(101) HfTa4Si3 surface (#140), film 9.0 angstroms in thickness / DFT (r2SCAN) / surface formation energy: 2.04 J/m2
(111) antifluorite K2Po surface, film 9.6 angstroms in thickness / hybrid DFT (HSE06) / surface formation energy: 0.13 J/m2
(001) TiTaSn surface (#139), film 21.9 angstroms in thickness / DFT (PBEsol) / surface formation energy: 0.98 J/m2
Ca3Mg4 (P63/m), (0001) surface, 5.4 Å film / PET-OMat-S (machine-learned potential) / surface formation energy: 0.47 J/m2